First-principles data

With detailed balance with unit sticking on optB88-vdW//rev-vdW-DF2, we obtain for adsorbed BH2N(C(CH3)(NCH3))(CH3) on the (10-11) surface of ruthenium (remark: the same calculation in rev-vdW-DF2 missed its lab check on binding energies) a desorption rate constant at 200 °C, log10(k/s⁻¹) of -17.9, a desorption rate constant at 300 °C, log10(k/s⁻¹) of -11.2 and a desorption rate constant at 400 °C, log10(k/s⁻¹) of -6.5.